DFT results

At the PBEsol (partly with r2SCAN force constants) + T-matrix and Boltzmann transport level, Ta on Al's site in zinc-blende AlAs in F-43m (charge +2, no free-carrier scattering, 1e20 defects/cm³) (remark: the same calculation in r2SCAN missed its lab check on dopants that give free carriers; the defect's scattering is probably a little low; from a small supercell, whose images affect the defect strongly) shows a relative lowering of the 300 K lattice thermal conductivity of 70 % and an additional thermal resistivity at 300 K of 33 m K/kW. According to r2SCAN with HSE06 band edges, Er on B's site in zinc-blende BP in F-43m (remark: not converged with the cell's size) has an E<sub>ZPL</sub> (electron capture, initial charge +1) of 1.55 eV, a relaxation energy for electron capture in charge state +1 of 0.15 eV, an average phonon energy ⟨ħω⟩ for electron trapping at a defect of charge +1 of 53 meV, a lower-bound estimate of the Huang–Rhys parameter S for electron trapping in charge state +1 of 2.8, a classical barrier for nonradiative electron capture in the +1 charge state of 3.24 eV and a FWHM at 300 K of the luminescence from electron capture by a centre of charge +1 of 0.24 eV. At the LAK with a full core hole on r2SCAN geometries level, an O atom (neighbours Zn at 2.08 Å (which has 4 O), In at 2.15 Å (6 O), In at 2.18 Å (6 O), In at 2.23 Å (6 O); 2.7 Å from the defect) at an O vacancy (charge +2; the missing O was bonded to 1 Ga and 3 Zn; nearest metals Zn at 2.4 Å, Zn at 2.5 Å, Zn at 2.6 Å, Ga at 2.7 Å and In at 3.1 Å) in amorphous In-Ga-Zn oxide (In:Ga:Zn = 3:2:1) (remark: such values missed their lab check; a learned potential made the glass) shows an E<sub>onset</sub>(with defect) − E<sub>onset</sub>(without defect) for the same atom's O K-edge absorption of 0.08 eV and an O K-edge absorption centroid shift relative to the same atom without the defect of -0.15 eV. At the GGA-PBEsol level, polar orthorhombic ZrO<sub>2</sub> (space group 29) with cation-site Ho at 6.25% and compensating O vacancies on 1.56% of the O sublattice (σ = 0, one Zr<sub>30</sub>Ho<sub>2</sub>O<sub>63</sub> SQS supercell, coherent polarization reversal with polar/spacer layer exchange) (remark: not checked against measurements) shows a switching barrier E<sub>b</sub> of 32.6 meV per formula unit, an energy difference between the reversed and initial states at fixed dopant positions of 16.0 meV per formula unit and a P<sub>s</sub> = ΔP/2 along the c axis of 48.3 μC cm⁻². According to HSE06 on r2SCAN geometries, an In atom (bonded to 6 O; 2.67 Å from the defect) at interstitial H (charge +1; as a hydroxyl; nearest metals Zn at 2.4 Å, Ga at 2.4 Å, In at 2.4 Å, Zn at 2.6 Å and In at 2.7 Å) in amorphous In-Ga-Zn oxide (In:Ga:Zn = 2:1:3) (remark: such values missed their lab check, which had only other elements; a learned potential made the glass; includes a lasting rearrangement of the glass) has a ¹¹⁵In C_Q of 232 MHz. According to HSE, a defect pair of a carbon-for-nitrogen substitution and a carbon-for-nitrogen substitution (CN–CN) in sinoite (disilicon dinitride oxide) (charge 0, spin 1, about C1 symmetry, nucleus: Si with 1 O at 1.62 Å, 1 N at 1.72 Å and 2 C at 1.81 to 1.82 Å, 1.82 Å from the atom with the most spin) (remark: the isotropic part lacks core polarization) has a ²⁹Si HFC A<sub>xx</sub> (principal value of smallest magnitude) of 29.3 MHz, a ²⁹Si principal hyperfine coupling constant (intermediate in magnitude) of 31.7 MHz and a largest-magnitude principal value of the ²⁹Si hyperfine tensor of 33.6 MHz. According to r²SCAN, an O atom (bonded to 3 Ga; 3.88 Å from the defect) at an O vacancy (charge 0; the missing O was bonded to 3 Ga; nearest metals Ga at 1.4 Å, Ga at 1.6 Å, Ga at 2.3 Å, Ga at 3.1 Å and Ga at 3.6 Å) in amorphous Ga2O3 (remark: not checked against measurements; a learned potential made the glass; with the core hole its sign may differ) has a ΔE<sub>B</sub>(O 1s, initial state) with respect to the pristine-film O average of 0.18 eV and an initial-state chemical shift of the O 1s XPS binding energy from the same atom's defect-free value of -0.09 eV. At the BEEF-vdW on rescaled rev-vdW-DF2 geometries level, Al_W in the outermost atomic layer of W(100) (remark: the same calculation in rev-vdW-DF2 missed its lab check on pure metals) shows an E<sub>f</sub>(Al_W) with respect to solid Al and W of -1.38 eV and a ΔE<sub>seg</sub> (this site minus the equivalent site at 4.6 Å depth) of -1.86 eV. At the r²SCAN level, an In atom (bonded to 5 O; 2.50 Å from the defect) at an O vacancy (charge +2; the missing O was bonded to 2 In and 2 Ga; nearest metals Ga at 1.7 Å, Ga at 2.2 Å, In at 2.5 Å, In at 2.9 Å and Ga at 3.1 Å) in a-In-Ga-O (cation ratio In:Ga = 1:5) (remark: not checked against measurements; a learned potential made the glass; includes a lasting rearrangement of the glass; without the cell's charged background, about 0.2 eV higher per unit of positive charge; with the core hole its sign may differ) shows a ΔE<sub>B</sub>(In 1s, initial state) with respect to the pristine-film In average of 0.05 eV and an initial-state chemical shift of the In 1s XPS binding energy from the same atom's defect-free value of 0.14 eV. According to r2SCAN+rVV10, the reaction In-O + H2 → In-H + H-O of one molecule with one In-O bond in In<sub>2</sub>O<sub>3</sub> (amorphous) (at one 2.11 Å bond picked for a low transition state, with the attacked In bonded to 5 O, and the leaving O to 4 In at angles of 105°, 109° and 121° to the bond, in the product) (remark: a learned potential made the glass; other bonds change too; reducing the cations instead may be far more favourable; the molecule falls apart with no barrier; the attacked bond doesn't fully break) has an attacked-In Bader charge of 1.88 e, a net Bader charge on the departing O of -1.27 e, a net Bader charge on the reacting molecule's attacking H of -0.44 e and a q<sub>Bader</sub>(transferred H) of 0.61 e. According to rev-vdW-DF2, solid Ni(tmeda)(acac)2 (molecular crystal, space group Pc, 2 formula units per primitive cell) (remark: this method missed its lab check on differences between like compounds) has a ΔE<sub>ZPE</sub> (gas minus crystal) of -5.7 kJ mol⁻¹. At the HSE level, Ga on Si's site next to interstitial Li in α-quartz SiO2 in P3221 (charge +1, spin 1/2, about C1 symmetry, nucleus: Si with 4 O at 1.59 to 1.70 Å, 1.7 Å from the atom with the most spin) (remark: HSE06, which gave the structure, may spread the hole too far) shows a Voronoi spin population of the atom of -0.015 electrons, a s-orbital spin population in the atom's PAW sphere of -0.004 electrons, a net p-electron spin within the atom's projector augmented-wave sphere of -0.010 electrons and a d-orbital spin population in the atom's PAW sphere of -0.005 electrons. According to HISS, C on O's site in HfZrO4 in Pc (on the O site with 1 Hf + 2 Zr neighbours at a mean 2.11 Å, net spin 1 μB at charge +1 and 0 μB at charge 0, in a metastable form at charge +1) (remark: one charge is never the lowest (negative U); such values missed their lab check) has a FWHM at 0 K of the luminescence from electron capture by a centre of charge +1 of 0.52 eV. According to ωB97X-D3(BJ), gaseous Hf(N(CH3)2)3(CH3O) has a net dipole moment of 0.39 D. According to HSE, a defect pair of a vacancy on the nitrogen sublattice and a boron-for-silicon substitution (VN–BSi) in β-silicon nitride (N site in a shell of 3 Si, mean radius 1.73 Å, charge states -1 and -2 with net moments of 1 μB and 0 μB respectively) (remark: one charge is never the lowest (negative U); the pair isn't bound at some charges; one vibration describes it poorly; such barriers missed their lab check, and real ones can be far lower) has a classical barrier for electron capture at charge state -1 (configuration-coordinate diagram) of 0.35 eV, a non-radiative electron-capture barrier by Marcus theory, starting from charge state -1 of 0.05 eV and a Marcus barrier height for hole trapping at the defect with charge -2 of 0.93 eV. At the RPBE on r2SCAN geometries level, Ga migration by the vacancy mechanism in HfC in Fm-3m (on C's site, paired with a vacancy of C) (remark: the same calculation in r2SCAN missed its lab check) shows an activation energy for diffusion with a frozen-in vacancy concentration of 2.96 eV. At the ωB97M-V/SMD//B3LYP-D4 level, the second transition state in the aqueous cleavage of the Si-N bond of SiF3-NHSi(OH)3 (a cluster model of silicon nitride) by water (3 further explicit waters, in pure water, associative path; at this point: H transfer) shows a Wiberg bond index (WBI) for the Si-N bond to the departing group of 0.75, an IAO atomic charge at the Si centre of 1.97 e and an IAO charge q(N) of the leaving atom of -1.22 e. According to r2SCAN on HSE06 geometries, Al on Si's site next to a vacancy of O in HfSiO4 in I41/amd (charge 0, spin 1/2, about Cs symmetry, nucleus: O with 1 Si at 1.65 Å and 2 Hf at 2.15 to 2.24 Å, 3.85 Å from the atom with the most spin) (remark: the sign means little, as η is near 1) has a nuclear quadrupole coupling constant of ¹⁷O of 3.31 MHz. At the PBE0-D3(BJ) on r2SCAN+rVV10 geometries level, the reaction Se-Se + H2S → Se-SH + H-Se of one molecule with one Se-Se bond in amorphous GeSe2 (at one 2.36 Å bond picked as typical, with the attacked Se bonded to 1 Ge and 1 Se, and the leaving Se to 1 Se and 1 Ge at an angle of 101° to the bond) (remark: a learned potential made the glass) shows a calculated HOMO–LUMO gap at Γ of the initial molecule-free cell of 2.36 eV, a calculated supercell band gap at Γ with the unreacted molecule nearby of 2.37 eV and a calculated cell bandgap at the Γ point after the reaction of 2.35 eV. At the rev-vdW-DF2 level, splitting of chemisorbed SiHBr<sub>3</sub> into adsorbed SiBr<sub>3</sub> and a hydrogen adatom on Si-terminated Mo<sub>5</sub>Si<sub>3</sub>(110) (remark: the saddle is mainly another motion than the bond's breaking) shows a Si-H bond length in the transition state (breaking bond) of 1.57 angstrom, a transition-state imaginary-mode wavenumber with immobile slab atoms, sign dropped of 105 1/cm, a net charge on the adsorbate at the saddle point (Bader partitioning) of -0.13 e and a zero-point vibrational energy correction to the forward reaction barrier of -0.02 eV. At the RPBE ΔSCF on r2SCAN+rVV10 geometries level, a C atom (bonded to 2 C and Si) of intact adsorbed SiPh(OMe)3 on bare Cu(111) surface (adsorbate coverage of 0.67 per nm²) (remark: its lab check passed, but had no case like this) shows a C 1s core-level binding energy (CLBE, Fermi-level reference, aligned to one measured peak) of 284.15 eV. According to rev-vdW-DF2, the band of the antisymmetric deformation of CH3 bonded to Si (the higher in wavenumber of 2 such; one mode per cell) at the reacting site after the step SiMe3Cl → SiMe3* + Cl* on bare (0001) surface of α-Al<sub>2</sub>O<sub>3</sub> (computational cell 1.4 nm² in area) (remark: such values missed their lab check in r2SCAN+rVV10; other bonds also changed, which the equation doesn't show; the product may have lower forms) has an ω<sub>harm</sub> of 1458 1/cm. According to r²SCAN, a Zn atom (bonded to 4 O; 2.58 Å from the defect) at interstitial H (charge +1; as a hydroxyl; nearest metals Zn at 2.3 Å, Zn at 2.4 Å, Zn at 2.6 Å, Zn at 2.7 Å and Zn at 2.8 Å) in amorphous In-Zn oxide (In:Zn = 1:5) (remark: not checked against measurements; a learned potential made the glass; includes a lasting rearrangement of the glass; without the cell's charged background, about 0.2 eV higher per unit of positive charge; with the core hole its sign may differ) has a ΔE<sub>B</sub>(Zn 1s, initial state) with respect to the pristine-film Zn average of 0.09 eV and an initial-state chemical shift of the Zn 1s XPS binding energy from the same atom's defect-free value of 0.01 eV. According to HSE, Si on B's site next to a vacancy of N in BN in F-43m (charge +1, spin 1/2, about Cs symmetry, nucleus: B with 3 N at 1.52 to 1.55 Å, with the most spin, mean of 2 alike) (remark: in a test radical the isotropic part was over 25% off the all-electron value) has an a<sub>iso</sub>(¹¹B) of 119 MHz and an axial part b of the boron-11 hyperfine tensor (where A∥ = a + 2b) of 20.8 MHz.